Computed values

With r²SCAN, we obtain for Pd4S (P-42_1c) a N(E) within ~0.2 eV of EF of 0.472 states/eV per atom.
Calculations on CoNiCu (P3m1) with PBE yield a N(E) within ~0.2 eV of EF of 1.037 states/eV per atom, an avg. Fermi velocity vF of 3.099 10⁵ m/s, a spin polarisation near the Fermi level of -67.86 % and a maximum local spin moment of 1.631 μB.
Calculations on the (100) surface of LaPt2Si2 (P4/nmm) (4.3 Å film) with PBE yield a N(E) within ~0.2 eV of EF of 0.721 states/eV per atom.
With PBE, we obtain for the WPtNi (100) surface (Imm2) (5.4 Å thick) a N(E) within ~0.2 eV of EF of 0.685 states/eV per atom.
With PBEsol, we obtain for the PdNiSi2 (010) surface (Pmc2_1) (11.7 Å thick) a N(E) within ~0.2 eV of EF of 0.474 states/eV per atom.
With LDA, we obtain for a freestanding sheet of NbWS2Se2 (Cm) (2-layer-thick film) a N(E) within ~0.2 eV of EF of 0.630 states/eV per atom.
With PBE+D3(BJ), we obtain for the (001) surface of BaSi (Cmcm) (10.2 Å film) a N(E) within ~0.2 eV of EF of 0.762 states/eV per atom.
Calculations on the (100) surface of TaSi2 (I4/mmm) (9.8 Å film) with PBE yield a N(E) within ~0.2 eV of EF of 0.636 states/eV per atom.
Calculations on Cu3Al4 (C2/m) with r²SCAN yield a N(E) within ~0.2 eV of EF of 0.317 states/eV per atom.
With RPBE, we obtain for the LaAu (110) surface (Pm-3m) (5.3 Å thick) a N(E) within ~0.2 eV of EF of 1.175 states/eV per atom.
Calculations on the hexagonal ZrRuP (10-10) surface (22.2 Å thick) with r²SCAN yield a N(E) within ~0.2 eV of EF of 0.595 states/eV per atom.
Calculations on the ordered Sn0.5Ge0.5 (10-10) surface (P-3m1) (H-terminated 11.3 Å slab) with PBE (remark: doubtful) yield a N(E) within ~0.2 eV of EF of 0.049 states/eV per atom.
Calculations on a (110) thin film of PtNiZn2 (film thickness ca. 9 Å, Miller indices {101} in the underlying tetragonal lattice, Cu substitution at the outermost Ni positions) with RPBE (remark: doubtful) yield a N(E) within ~0.2 eV of EF of 0.383 states/eV per atom.
Calculations on the Pd2In3 (10-10) surface (P-3m1) (12.0 Å thick) with PBE yield a N(E) within ~0.2 eV of EF of 0.396 states/eV per atom.
Calculations on 2H-VS2 (P63/mmc) with LDA yield a N(E) within ~0.2 eV of EF of 0.712 states/eV per atom, a spin polarisation near the Fermi level of -22.84 % and a maximum local spin moment of 0.655 μB.
With r²SCAN, we obtain for the bcc Nb (110) surface (18.7 Å thick) a N(E) within ~0.2 eV of EF of 1.351 states/eV per atom.